1. IrGa3 (P42/mnm): r2SCAN shifted to the HSE06 gap computed energy difference ΔE (absorption onset minus band gap) 0.32 eV, threshold energy for direct absorption of 10 per micrometer 0.86 eV, direct-transition absorption coefficient α(589 nm) 21 per μm, ideal solar conversion efficiency of a 0.5 micron thick PV cell without phonon-assisted absorption 0.8 %